1. SiHCl3* → SiCl3* + H* on F-precovered, Si-terminated NbSi2(10-12) (16.3 F/nm²), in-plane cell area 1.53 nm²: rev-vdW-DF2 (remark: this method missed its lab check on clean surfaces' barriers; the layer has a lower arrangement that the search missed; the barrier may be too high, as the path starts above the reactants' lowest state; the surface itself rearranges; the layer rearranges into a higher form than its reference, and a lower one may exist; may include a further rebuilding of the surface; the clean surface's value is doubtful) energy of the transition state less that on the clean surface, both relative to the gas 3.40 eV
2. the reaction (CH3)2NNH2* → N(CH3)2* + NH2* on Ir(111) precovered with 1.9 hfac per nm², 1.61 nm² cell, hfac: hexafluoroacetylacetonate: RPBE//rev-vdW-DF2 (remark: the clean surface's cell may differ in width) energy of the transition state less that on the clean surface, both relative to the gas 0.20 eV
3. dmbd (2,3-dimethylbutadiene) H-loss step Ru(dmbd)(CO)3* → Ru(CH3C(CH2)C(CH2)CH2)(CO)3* + H* on Ru(10-15) precovered with 5.9 CO per nm², 1.69 nm² cell, dmbd: 2,3-dimethylbutadiene: RPBE//rev-vdW-DF2 (remark: the clean surface was searched harder than the layer) energy of the transition state less that on the clean surface, both relative to the gas 1.40 eV
4. reaction AlH3(N(CH3)3)* → AlH3* + N(CH3)3* on Al/Ni-terminated NiAl(110) precovered with 1.2 iPr-amd per nm², 1.64 nm² cell, iPr-amd: N,N'-diisopropylacetamidinate: r2SCAN+rVV10//rev-vdW-DF2 (remark: the same calculation in rev-vdW-DF2 missed its lab check on clean surfaces' barriers; only an estimate, as no saddle converged; the clean surface's cell may differ in width; the clean surface's value is doubtful) energy of the transition state less that on the clean surface, both relative to the gas 0.37 eV
5. the reaction Rh(CH2CHCH2)3* → Rh(CH2CHCH2)2(CH2CHCH)* + H* on Rh(211) precovered with 7.9 NH per nm², 1.78 nm² cell: RPBE//rev-vdW-DF2 (remark: the layer rearranges into a higher form than its reference, and a lower one may exist; the barrier may be too low, as DFT didn't follow the whole path; it binds differently on the clean surface) energy of the transition state less that on the clean surface, both relative to the gas 3.46 eV
6. surface reaction Mo((CH3)3CN)2(N(CH3)2)2* -> Mo((CH3)3CN)(N(CH3)2)2* + (CH3)3CN* on NH/Mo(321) at 9.0 NH per nm², in-plane cell area 1.67 nm²: optB88-vdW//rev-vdW-DF2 (remark: the same calculation in rev-vdW-DF2 missed its lab check on clean surfaces' barriers; the barrier may be far too high, as the path may not begin at the reactant's lowest pose; the layer rearranges into a higher form than its reference, and a lower one may exist; the search may have missed a lower arrangement of the layer; DFT didn't follow the whole path; the clean surface's value is doubtful) energy of the transition state less that on the clean surface, both relative to the gas 4.58 eV
7. the reaction Ni(CH2CHCH2)2* → Ni(CH2CHCH2)(CH2CHCH)* + H* on Ni/Si-terminated NiSi(111) precovered with 2.6 H per nm², 1.16 nm² cell: rev-vdW-DF2 (remark: this method missed its lab check on clean surfaces' barriers; the layer rearranges into a higher form than its reference, and a lower one may exist; it binds differently on the clean surface) energy of the transition state less that on the clean surface, both relative to the gas 0.56 eV
8. the reaction AlI3* → AlI2* + I* on Al-terminated Al3Ta(110) precovered with 8.6 CH3O per nm², 1.4 nm² cell: optB88-vdW//rev-vdW-DF2 (remark: the same calculation in rev-vdW-DF2 missed its lab check on clean surfaces' barriers; the layer has a lower arrangement that the search missed; the surface itself rearranges; only an estimate, as no saddle converged; it binds differently on the clean surface) energy of the transition state less that on the clean surface, both relative to the gas 2.17 eV
9. chlorine transfer to the surface (MoCl4* → MoCl3* + Cl*) on tetragonal MoSi2(112) with Si termination and an initial Si adatom density of 16.9 nm⁻², in-plane cell area 1.24 nm²: r2SCAN+rVV10//rev-vdW-DF2 (remark: the same calculation in rev-vdW-DF2 missed its lab check on clean surfaces' barriers; the layer has a lower arrangement that the search missed; the surface itself rearranges; counts from the reactant's rearranged layer; the barrier may be too low, as DFT didn't follow the whole path; the clean surface's value is doubtful) energy of the transition state less that on the clean surface, both relative to the gas -0.05 eV
10. dissociation of adsorbed AlH(CH3)2 into adsorbed AlH(CH3) and CH3 on the Al/Sc-terminated Al3Sc(111) surface bearing 8.6 Cl atoms per nm², in-plane cell area 1.16 nm²: optB88-vdW//rev-vdW-DF2 (remark: the same calculation in rev-vdW-DF2 missed its lab check on clean surfaces' barriers; it binds differently on the clean surface) energy of the transition state less that on the clean surface, both relative to the gas 1.05 eV
11. reaction Pt(CH3)3(Cp)* → Pt(CH2)(CH3)2(Cp)* + H* on Si-terminated PtSi(011) (axes b < a < c) precovered with 5.7 I per nm², in-plane cell area 1.58 nm²: optB88-vdW//rev-vdW-DF2 (remark: the same calculation in rev-vdW-DF2 missed its lab check on clean surfaces' barriers; it binds differently on the clean surface) energy of the transition state less that on the clean surface, both relative to the gas 1.56 eV
12. WBr5* + Si* → WBr4* + SiBr* at the Si-terminated (112) facet of tetragonal WSi2 with 14.5 Si per nm² already preadsorbed, in-plane cell area 1.24 nm²: RPBE//rev-vdW-DF2 (remark: the surface itself rearranges; the search may have missed a lower arrangement of the layer; only an estimate, as no saddle converged) energy of the transition state less that on the clean surface, both relative to the gas 0.80 eV
13. reaction CH3* → CH2* + H* on Al-terminated γ-TiAl(110) precovered with 10.2 CH3 per nm², in-plane cell area 1.37 nm²: optB88-vdW//rev-vdW-DF2 (remark: the same calculation in rev-vdW-DF2 missed its lab check on clean surfaces' barriers; the layer has a lower arrangement that the search missed; the surface itself rearranges; counts from the reactant's rearranged layer; the top may be too high, as its layer is in a higher form than the reactant's; may include a further rebuilding of the surface) energy of the transition state less that on the clean surface, both relative to the gas 0.12 eV
14. SiCl4* → SiCl3* + Cl* on the Ni-terminated (100) surface of δ-Ni2Si (b < a < c setting) with 3.8 SiCl/nm² preadsorbed, in-plane cell area 1.05 nm²: r2SCAN+rVV10//rev-vdW-DF2 (remark: the same calculation in rev-vdW-DF2 missed its lab check on clean surfaces' barriers; the saddle is mainly another motion than the bond's breaking; the clean surface's value is doubtful) energy of the transition state less that on the clean surface, both relative to the gas 0.04 eV
15. Ta(CH3)3Cl2* → Ta(CH3)3Cl* + Cl* over Si-terminated TaSi2(10-12) in the presence of 3.9 N(CH3)2 per nm², in-plane cell area 1.53 nm²: rev-vdW-DF2 (remark: this method missed its lab check on clean surfaces' barriers; it binds differently on the clean surface) energy of the transition state less that on the clean surface, both relative to the gas 1.89 eV
16. SiH3Cl* → SiH2Cl* + H* on Cl-precovered, Si-terminated Mo3Si(110) (8.9 Cl/nm²), in-plane cell area 1.35 nm²: rev-vdW-DF2 (remark: this method missed its lab check on clean surfaces' barriers; the saddle has no imaginary mode on a rigid slab; the layer rearranges into a higher form than its reference, and a lower one may exist; DFT didn't follow the whole path; it binds differently on the clean surface) energy of the transition state less that on the clean surface, both relative to the gas 2.27 eV
17. the reaction Si2H6* → SiH3SiH2* + H* on Si-terminated NiSi2(111) precovered with 15.6 Ni per nm², 1.15 nm² cell: r2SCAN+rVV10//rev-vdW-DF2 (remark: the same calculation in rev-vdW-DF2 missed its lab check on clean surfaces' barriers; the surface itself rearranges; it binds differently on the clean surface) energy of the transition state less that on the clean surface, both relative to the gas -3.06 eV
18. reaction Si3H8* → SiH3SiH2* + SiH3* on Co/Si-terminated CoSi(100) precovered with 3.2 Me-amd per nm², 1.56 nm² cell, Me-amd: N,N'-dimethylacetamidinate: RPBE//rev-vdW-DF2 (remark: the layer has a lower arrangement that the search missed; the barrier may be far too high, as the path may not begin at the reactant's lowest pose; the barrier may be too low, as DFT didn't follow the whole path; the clean surface's cell may differ in width) energy of the transition state less that on the clean surface, both relative to the gas 5.97 eV
19. reaction CuI* + H* → Cu* + HI* on Al-terminated θ-CuAl2(001) precovered with 19.2 H per nm², in-plane cell area 1.46 nm²: r2SCAN+rVV10//rev-vdW-DF2 (remark: the same calculation in rev-vdW-DF2 missed its lab check on clean surfaces' barriers; the layer rearranges into a higher form than its reference, and a lower one may exist; the path's real top is probably higher; only an estimate, as no saddle converged; the clean surface's value is doubtful) energy of the transition state less that on the clean surface, both relative to the gas -0.51 eV
20. reaction Si2H6* → 2 SiH3* on Si-terminated IrSi(011) (axes b < a < c) precovered with 4.4 PF3 per nm², in-plane cell area 1.57 nm²: RPBE//rev-vdW-DF2 (remark: only an estimate, as no saddle converged; it binds differently on the clean surface; the clean surface's value is doubtful; further bonds break past the saddle) energy of the transition state less that on the clean surface, both relative to the gas 1.31 eV